Simulation summary

Q: What does r²SCAN give for CaNH in Pnma?
A: The theoretical smallest valence-to-conduction band separation at the same k-point is 2.42 eV.

Q: What does r²SCAN give for Li5VO4F in Cm?
A: The formation energy per atom is -2.45 eV per atom.

Q: What does r²SCAN+rVV10 give for TlAuS<sub>2</sub> in Cmcm (no spin)?
A: The formation energy per atom is -0.14 eV per atom.

Q: What does r²SCAN+rVV10 give for Sb<sub>2</sub>O<sub>3</sub> in Ama2?
A: The density is 5.33 g/cm^3, the energy relative to the most stable decomposition products is 34 meV per atom and the energy of cohesion is 4.24 eV per atom.
Experimentally, Sb2O3 (orthorhombic (valentinite), Pccn) has a density of 5.67 g/cm³ (298 K). Experimentally, Sb2O3 (phase not stated) has a cohesive energy of 4.0547 eV per atom (0 K).

Q: What does r²SCAN give for CsRbTc2I6 in Fm-3m?
A: The maximum magnetic moment on an individual atom is 3.69 μB, the magnetization is 0.00 T and the energetic preference for ferromagnetism over the lowest-lying alternative ordering is -279 meV per magnetic atom.

Q: What does r²SCAN give for SrRhPt in Imma?
A: The volume is 19.3 Å³/atom.

Q: What does r²SCAN give for CaPb<sub>2</sub>F<sub>6</sub> in P-3?
A: The magnetization M is 0.00 μ_B/atom.

Q: What does a learned potential, harmonic, on a structure that the potential relaxed and DFT didn't give for KTaCl<sub>6</sub> in I-4?
A: The lowest zone-center optical phonon frequency (MLIP, imaginary shown as negative) is 30 cm^-1, the ω<sub>max</sub>(Γ) (MLIP, no LO-TO splitting) is 387 cm^-1, the minimum phonon frequency over cell-doubling q-points with a machine-learned interatomic potential (negative values denote imaginary frequencies) is 14 cm^-1, the MLIP minimum phonon frequency ω<sub>min</sub> (negative if imaginary, otherwise 0) is 0 cm^-1, the highest phonon frequency from a machine-learned interatomic potential is 387 cm^-1 and the mean phonon frequency ⟨ω⟩ (MLIP) is 161 cm^-1.

Q: What does r²SCAN0 give for TlB<sub>2</sub>F<sub>7</sub> in C2?
A: The magnetization M is 0.00 μ_B/atom.

Q: What does r²SCAN+rVV10 give for CsCuCl<sub>2</sub> in P1?
A: The volume is 26.1 Å³/atom.

Task: estimate the PBE0 result for Sr3SmZr4F25 in Cm.
Answer: volume 20.2 Å³/atom

Q: What does r²SCAN+rVV10 give for CdZnCl<sub>4</sub> in Pc?
A: The theoretical smallest valence-to-conduction band separation at the same k-point is 4.01 eV.

Q: What does r²SCAN give for MnPtAs in Pmmn?
A: The formation energy per atom is -0.36 eV per atom.

Q: What does PBE give for orthorhombic BaCu<sub>2</sub>Se<sub>2</sub>?
A: The formation energy per atom is -0.90 eV per atom.

Task: estimate the r²SCAN+D4 result for Si<sub>2</sub>H<sub>6</sub>Te in Pnn2.
Answer: formation energy per atom -0.01 eV per atom

Task: estimate the r²SCAN+U result for CaNi<sub>2</sub>(BO<sub>3</sub>)<sub>2</sub> in Pnnm.
Answer: magnetization M 0.00 μ_B/atom

Task: estimate the r²SCAN+rVV10 result for Eu(PF<sub>6</sub>)F in Cm.
Answer: density 4.47 g/cm^3, energy relative to the most stable decomposition products 98 meV per atom and energy of cohesion 4.60 eV per atom

Q: What does r²SCAN give for V<sub>2</sub>OS<sub>2</sub> in I4/mmm?
A: The density is 3.50 g/cm^3, the energy relative to the most stable decomposition products is 150 meV per atom, the energy of cohesion is 5.18 eV per atom and the total DOS at the Fermi energy is 0.45 per eV per atom.

Q: What does r²SCAN+U give for Cu<sub>2</sub>NiSnO<sub>4</sub> in P2/m?
A: The volume is 12.2 Å³/atom.

Q: What does r²SCAN+rVV10 give for Cu3PtTe2I3 in P-3m1?
A: The theoretical E<sub>g</sub> is 0.18 eV.

Task: estimate the r²SCAN result for ZrOsSi in Ima2.
Answer: magnetization M 0.00 μ_B/atom

Task: estimate the r²SCAN result for Lu12Ni5Al2 in Imm2.
Answer: maximum magnetic moment on an individual atom 0.13 μB, magnetization 0.03 T, absolute spin polarisation at the Fermi level 6 % and energetic preference for ferromagnetism over the lowest-lying alternative ordering 6 meV per magnetic atom

Q: What does r²SCAN+rVV10 give for Sr<sub>3</sub>Tc<sub>2</sub>O<sub>5</sub>(OH)<sub>4</sub> in C2?
A: The maximum magnetic moment on an individual atom is 1.47 μB, the magnetization is 0.00 T and the energetic preference for ferromagnetism over the lowest-lying alternative ordering is -401 meV per magnetic atom.

Q: What does r²SCAN give for KGdPt<sub>4</sub> in F-43m?
A: The volume is 19.0 Å³/atom.

Q: What does r²SCAN give for Hf<sub>3</sub>Ti in R3m?
A: The modulus of elasticity in shear is 53 GPa and the Young modulus is 138 GPa.

Task: estimate the r²SCAN+U result for Th<sub>3</sub>UO<sub>8</sub> in R-3m (remark: the magnetic order is undecided).
Answer: magnetization M 0.17 μ_B/atom

Q: What does r²SCAN give for SmPd6In intermetallic in I4/mmm (remark: 4f moments left out)?
A: The magnetization M is 0.00 μ_B/atom.

Task: estimate the HSE06 result for Cs<sub>3</sub>Hg<sub>2</sub>Cl<sub>7</sub> in Amm2.
Answer: volume 33.4 Å³/atom

Q: What does r²SCAN give for Li<sub>4</sub>ZnF<sub>6</sub> in P-31m?
A: The magnetization M is 0.00 μ_B/atom.

Task: estimate the r²SCAN+rVV10 result for Ba<sub>3</sub>Ag<sub>2</sub>C<sub>6</sub>S<sub>4</sub> in R-3m.
Answer: formation energy per atom -0.94 eV per atom

Q: What does PBEsol give for LiCuO<sub>2</sub> in R-3m?
A: The theoretical E<sub>g</sub> is 0.28 eV.

Task: estimate the r²SCAN+rVV10 result for NbMoI<sub>8</sub> in Cc (remark: the magnetic order is undecided).
Answer: magnetization M 0.00 μ_B/atom